Simulation summary

| Compound | Space group | Case | lab value | Functional | Remark | Result |
|---|---|---|---|---|---|---|
| CuPt-ordered InGaAs2 | R3m | (11-20) surface, 8.3 Å film | - | PBEsol+D3 | - | EA 3.77 eV |
| Nb3CN2 | I4/mmm | - | - | LAK | - | average DOS within approximately ±0.4 eV of the Fermi level 0.425 states/eV per atom |
| Ta3CaSr2O9 | P4/mmm | - | - | GGA-PBEsol | - | unit-cell parameter a 4.005 angstrom; lattice parameter c 12.06 angstrom |
| MnP(100) slab | Pnma | 10.3 Å slab | - | GGA-PBEsol | - | mean distance to the closest neighbouring atom 2.259 angstrom; slab thickness between the outermost nuclei 9.566 angstrom; min. internuclear distance 2.248 angstrom |
| Mo3W2Si3 | C2/c | Bi_Si (next to 4 Mo, 2 Si and 4 W), sublattice concentration 1/12 | - | GGA-PBEsol | - | average DOS within approximately ±0.4 eV of the Fermi level 0.615 states/eV per atom |
| PtSnS4 | P2/m | - | - | PET-OMat-S+D3(BJ) (machine-learned potential) | - | cell volume per atom 19.8 Å3/atom |
| Al5P2As3(010) slab | Cm | 7.9 Å slab | - | GGA-PBEsol | - | mean distance to the closest neighbouring atom 2.374 angstrom; slab thickness between the outermost nuclei 6.531 angstrom; min. internuclear distance 2.331 angstrom |
| In2AuNi2(11-20) slab | P3m1 | 8.6 Å slab | - | MACE-MPA-0 (machine-learned potential) | - | surface energy 0.92 J/m^2 |
| Al4MoTi | Amm2 | Ga_Al (site 3 of 4), sublattice concentration 1/24 | - | r²SCAN+rVV10 | - | average DOS within approximately ±0.4 eV of the Fermi level 0.567 states/eV per atom |
| fluorite-type LaH2 | Fm-3m | H_i (q = 0), 48-atom supercell | - | GGA-PBEsol | - | average DOS within approximately ±0.4 eV of the Fermi level 0.290 states/eV per atom |
| AlGa3InP5 | R3m | V_P (q = 0) (site 3 of 5), 40-atom supercell, elemental reference states | - | r²SCAN+D3(BJ)-ATM | doubtful: it includes the strain energy of another functional's geometry | formation energy 4.43 eV |
| InAlPAs | Cc | neutral As-on-P antisite, 32-atom cell, from the pure elements | - | SevenNet-l3i5 (machine-learned potential) | - | formation energy 0.19 eV |
| NiPtSi2(010) slab | Pmc21 | 11.6 Å slab | - | GGA-PBEsol | - | vacuum work function 4.76 eV |
| hexagonal CdTe(10-10) slab | - | 8.1 Å slab | CdTe (cubic, F-43m): electron affinity 4.28 eV | GGA-PBE | - | EA 3.95 eV |
| FeB-type LaSi(010) slab | - | 5.9 Å slab | - | PBE+D3(BJ) | - | vacuum work function 3.01 eV |
| chalcopyrite AlCuSe2 | I-42d | - | - | PBE+D3(BJ) | - | formation enthalpy -0.53 eV atom⁻¹ |
| SnPbAg(110) slab | Fmmm | 7.4 Å slab | - | GGA-PBEsol | - | mean distance to the closest neighbouring atom 2.908 angstrom; slab thickness between the outermost nuclei 5.976 angstrom; min. internuclear distance 2.841 angstrom |
| Ru2GeSi | P21 | Co_Ru (next to 3 Ge, 6 Ru and 4 Si), sublattice concentration 1/16 | - | r²SCAN | doubtful: it includes the strain energy of another functional's geometry | ΔE_sub 0.50 eV |
| Al2SrSi2 | P-3m1 | - | - | MACE-MPA-0 (machine-learned potential) | - | formation enthalpy -0.30 eV atom⁻¹ |
| ScS | - | thin film exposing the (110) face, ≈9 Å thick, Sc → Pb substitution at the outermost Sc sites | - | LDA | - | vacuum work function 3.40 eV |
| Nb4VTaN6 | P-62m | - | - | revPBE | doubtful: it includes the strain energy of another functional's geometry | formation enthalpy -0.99 eV atom⁻¹ |
| AlB3Sb2As2 | Pm | - | - | GGA-PBEsol | - | mixing energy relative to B2SbAs and Al2SbAs in the R3m structure 190.2 meV/atom |
| Pb3CaI8 | P-3m1 | isolated sheet, 1 ML | - | HSE06@PBE | - | calculated direct band gap 3.869 eV |
| Ti2CN | R-3m | V_C (q = 0), 28-atom supercell, elemental reference states | - | GGA-PBEsol | - | formation energy 0.80 eV |
| AlAs | - | thin film exposing the (10-10) face, ≈14 Å thick, As → N substitution at the outermost As sites | - | GGA-PBEsol | - | ionization potential 4.82 eV |
| TaNb3PN3 | Pm | - | - | r²SCAN | - | average distance between N and its 6 nearest neighbours 2.290 angstrom; average distance between P and its 6 nearest neighbours 2.396 angstrom |
| Zn2SSe | P-4m2 | V_Zn (q = 0), 32-atom supercell, elemental reference states | - | PET-OMat-S (machine-learned potential) | - | formation energy 3.48 eV |
| NiPtSe2 | R3m | - | - | LDA | - | calculated Eg 0.00 eV |
| Ge2Sb2Se5 | P-3m1 | isolated sheet, 1 ML | - | r²SCAN+rVV10 | - | calculated direct band gap 0.775 eV |
| HgPbSeTe | P63mc | isolated sheet, 1 ML | - | HSEsol | doubtful | EA 5.27 eV |
| NiPt3Co2(100) slab | C2/m | 13.1 Å slab | - | GGA-PBEsol | - | average DOS within approximately ±0.2 eV of the Fermi level 1.248 states/eV per atom; spin polarization near EF -65.65 %; largest local magnetic moment (spin contribution) 1.965 Bohr magnetons |
| L12 Pt3Pd(111) slab | - | 11.4 Å slab | - | GGA-PBEsol | doubtful: it includes the strain energy of another functional's geometry | surface energy 1.99 J/m^2 |